DFT results

At the PBEsol ΔSCF on r2SCAN+rVV10 geometries level, a surface Cu atom (bonded to 8 Cu, and to 2 C of the adsorbate; 0.1 Å above the adsorbate-free surface's top heavy atom; one of 2 alike) beside intact adsorbed pyridine on bare (100)-oriented copper surface (coverage 0.99 per nm²) (remark: its lab check passed, but had no case like this) shows a core-level Cu 2p3/2 binding energy (from the Fermi level, calibrated to one measured line) of 932.84 eV and a core-level Cu 2p3/2 binding-energy shift (relative to the substrate's own line) of 0.02 eV.